DFT results

## rock-salt NbC in Fm-3m, (100) surface, sites: 1
RPA, on RPBE's structures results
fluorine adsorption energy in the random phase approximation: -1.01 eV

## (101)-oriented ZrTi₂Ga₄ surface in I4/mmm, No. 139, sites: 1
RPA, on RPBE's structures results
fluorine adsorption energy in the random phase approximation: -1.52 eV